carbon in No. 227, point defect Pt_C, defect charge +1, electron spin 1/2, point symmetry close to C_3v by PBEsol on HSE06 geometries → summed spin population Σρ(C) 0.77 electrons, summed spin population Σρ(Pt) 0.23 electrons
4H-silicon carbide, S_C–V_Si complex, polytype: 4H, defect charge: +1, total spin: 3/2, Si site: hexagonal, C site: quasi-cubic, approx. defect point group: Cs by DD-PBE0 on HSE06 geometries (remark: a state with opposed spins is lower; the ground state is unsure) → summed spin population Σρ(C) 2.70 electrons, summed spin population Σρ(S) 0.10 electrons, summed spin population Σρ(Si) 0.20 electrons